DFT results

KPbIrH6 (space group F-43m) by LDA => mean electron effective mass 0.49 electron masses
Ba2AuP (space group Fm-3m) by vdW-DF2 => mean electron effective mass 0.17 electron masses
Pb2CaSrO6 (space group Pmc21) by PBEsol => mean electron effective mass 0.52 electron masses
Pb2BaO3 (space group C2/c) by BEEF-vdW => mean electron effective mass 0.81 electron masses
Zn4Mg3O7 (space group R3m) by PBEsol => mean electron effective mass 0.23 electron masses
Zn5CdS3Se3 (space group P3m1) by PBEsol => mean electron effective mass 0.12 electron masses
LaAg5Ba2Se5S (space group Cm) by HSE06 => mean electron effective mass 0.57 electron masses
Sc2Te3 (space group R-3c) by AM05 (remark: doubtful: the gap is so narrow that the bands may be inverted) => mean electron effective mass 0.61 electron masses
Zn7HgTe8 (space group P3m1) by r2SCAN => mean electron effective mass 0.10 electron masses
AlCa2NaS4 (space group I-42m) by vdW-DF3-opt2 => mean electron effective mass 0.30 electron masses
ZnCd2Mg3S6 (space group P-4m2) by r2SCAN => mean electron effective mass 0.24 electron masses
KLaTe2 (space group R3m) by WC => mean electron effective mass 0.61 electron masses
MgAg2GeO4 (space group I-4) by PBEsol (remark: doubtful: the gap is so narrow that the bands may be inverted) => mean electron effective mass 0.24 electron masses
PtMnH6 (space group R-3) by r2SCAN+rVV10 => mean electron effective mass 0.80 electron masses
Al2Cu3ScO6 (space group P-3m1) by r2SCAN => mean electron effective mass 0.67 electron masses
Zr3HfO8 (space group C222) by PBEsol+U => mean electron effective mass 0.62 electron masses